DFT results

Compound; Space group; Theory; Volume [Å³ per atom]
Ni2PF; R-3m; PBEsol; 10.8